DFT results

crystal & case & theory & remark & apparent activation energy relative to the separated neutral site and gas-phase H2O [eV] \\
\hline
O-vacancy defect near the interface of an amorphous La2O3 film on amorphous SiO2 & 1.2 Å into the amorphous SiO2 from interface 1, total charge 0, reaction: Si-Si + H2O → Si-OH + H-Si & r2SCAN & one path at one site in one model; a route with other bond changes is lower; not checked against measurements & 1.34 \\